crystal, space group, method, first-order pressure coefficient of the electronic gap [meV/GPa], theoretical derivative of the band gap with respect to ln V [eV], theoretical V(∂E_g^dir/∂V) [eV], fractional change in magnetic moment per fractional change in volume, bulk modulus B [GPa]
yttrium vanadium oxide (Y5V2O12), C2/m, r²SCAN+U, 9.4, -1.60, -2.41, 0.59, 170